- rhombohedral Ni3InSnS2 (R-3m): r2SCAN cell length a 5.397 Å, lattice parameter c 13.33 Å
- orthorhombic Y2Ir4RhB4 (Fmmm): r2SCAN cell length a 5.486 Å, b-axis length 9.682 Å, lattice parameter c 11.35 Å